Calculated properties

Calculations on the reaction Ru(PhEt)(chd)* → Ru(PhEt)* + chd* on Ru(0001) precovered with 1.3 PhEt per nm² (1.59 nm² cell, PhEt: ethylbenzene, chd: 1,3-cyclohexadiene) with optB88-vdW//rev-vdW-DF2 (remark: the same calculation in rev-vdW-DF2 missed its lab check on clean surfaces' barriers; the path may rise further; any barrier to entering the layer is left out; only an estimate, as no saddle converged) yield a TS energy vs. gas-phase reactant of -0.47 eV.

With RPBE//rev-vdW-DF2, we obtain for the reaction Mo((CH3)3CN)2(N(CH3)2)2* → Mo((CH3)3CN)(N(CH3)2)2* + (CH3)3CN* on Mo(110) precovered with 2.3 (CH3)3CN per nm² (slab area 1.75 × 10⁻¹⁴ cm² per cell) a TS energy vs. gas-phase reactant of 5.00 eV and a transition-state energy relative to that on the clean surface, both referenced to the gas phase of 5.23 eV.